First-principles data

GAM gives niobium gallium carbide MAX phase ((101̄0)-plane biaxial strain: +1.6%) a density of states within about 0.2 eV of the Fermi energy of 0.412 states/eV per atom, an E_strain of 7.500 meV per atom and an average in-plane stress (σ_xx + σ_yy)/2 (tensile > 0) of 5.474 GPa.
r²SCAN+rVV10 predicts that LiMn3S4F2 (space group P-3m1) has a density of states within about 0.2 eV of the Fermi energy of 0.265 states/eV per atom, a spin polarisation of the electronic states near the Fermi level of 93.06 % and a highest spin magnetic moment among all atomic sites of 4.167 μ_B.